First-principles data

We ran GGA-PBEsol on Al2PSb (R3m) (remark: without LO-TO splitting) and found that its highest optical phonon frequency at Γ is 427 cm-1.

We ran r2SCAN meta-GGA on SnYLa₂ (P4/mmm) and found that its in-plane ρλ product is 17.05 10⁻¹⁶ Ω m² and its out-of-plane (c-axis) ρλ product is 15.79 10⁻¹⁶ Ω m².

We ran SevenNet-0 (machine-learned potential) on Pd2B (C2/m) (on the lattice of Ni2B) and found that its lowest optical phonon frequency at Γ (imaginary shown as negative) is 131.4 cm-1.

When AlGa₃P₄ (P-43m) is calculated with CAM-B3LYP, the theoretical band gap is 4.95 eV.

We ran r2SCANh on Sn₂HgMgAs₄ (I-4) and found that its theoretical smallest valence-to-conduction band gap at the same k-point is 0.512 eV.

We ran MACE-MPA-0 (machine-learned potential) on WTaNbAl9 (Fmm2) and found that its volume is 15.0 Å³ per atom.

We ran r2SCANh on ZnCd₄S₄Te (Imm2) and found that its theoretical smallest valence-to-conduction band gap at the same k-point is 1.498 eV.

We ran PET-OMat-S (machine-learned potential) on Zn₂Cd₃Se₂Te₃ (Imm2) (-2% biaxial strain in the (010) plane) and found that its lowest optical phonon frequency at Γ (imaginary shown as negative) is 29.27 cm-1.